Calculations on a C atom (in C2H4O2; bonded to 2 O and C, and to C of the surface) of reacted acetic acid (turned into C3H7O2 (with CH3 from the slab, on Si)) on amorphous SiO2 with 2.1 OSiMe3 and 2.1 OH per nm² (surface concentration Γ = 0.69 nm⁻²) with r²SCAN ΔSCF on r²SCAN+rVV10 geometries (remark: not checked against measurements; one small patch, and a learned potential made the glass; the surface is metastable, as it has a lower form; other products may be lower) yield a C 1s CLS vs. the C site with 2 O and one C as bonded neighbors in gas-phase AcOH of -2.54 eV, a C 1s BE shift due to initial-state effects (ref. C bound to 2 O and C in AcOH vapour) of -0.98 eV and a relaxation contribution to the C 1s chemical shift, referenced to carbon bonded to 2 O and one C in the free AcOH molecule of -1.56 eV.

With r²SCAN ΔSCF on r²SCAN+rVV10 geometries, we obtain for a C atom (bonded to 2 H, C and Al; one of 3 alike) of intact adsorbed AlEt3 on amorphous HfO2 with 6.7 OH per nm² (coverage 0.84 per nm²) (remark: not checked against measurements; one small patch, and a learned potential made the glass) a C 1s BE shift from C bound to 2 H, C and Al in gas-phase TEAl of -1.91 eV, an initial-state part of the C 1s shift (relative to C bonded to 2 H, C and Al in gaseous AlEt3) of -1.00 eV and a final-state (screening) part of the C 1s shift (relative to C bonded to 2 H, C and Al in gaseous AlEt3) of -0.91 eV.

Calculations on a C atom (in C11H24HfN3, which has no bond to the surface; bonded to H, 2 C and Hf; one of 5 alike) of reacted HfCp(NMe2)3 (turned into C11H24HfN3 (with H from the slab, with no bond to the surface)) on Ru(0001), with a full layer of H in fcc hollows (coverage 0.99 per nm²) with RPBE ΔSCF on r²SCAN+rVV10 geometries (remark: not checked against measurements; other products may be lower; the hole is probably overscreened in this small cell; a charge-transfer final state, so the main line may lie higher) yield a core-level C 1s binding-energy shift (relative to C bonded to H, 2 C and Hf in gaseous HfCp(NMe2)3, after adding the adsorbate-free surface's work function) of 0.69 eV.

Calculations on a C atom (bonded to 2 H and 2 C) of intact adsorbed Si(nPr)Cl3 on bare Mo(110) surface (surface concentration Γ = 0.89 nm⁻²) with PBEsol ΔSCF on r²SCAN+rVV10 geometries (remark: not checked against measurements; at best metastable, as a reacted form is lower) yield a core-level C 1s binding-energy shift (relative to C bonded to 2 H and 2 C in gaseous Si(nPr)Cl3, after adding the adsorbate-free surface's work function) of -1.06 eV.